Simulation summary

| Compound | System | Method | Defect formation energy [eV] |
|---|---|---|---|
| InGaS₂ | neutral gallium antisite on the indium site (GaIn) in a sheet, 36-atom host supercell, chemical potentials taken from the elemental phases | MACE-MPA-0 (machine-learned potential) | -0.39 |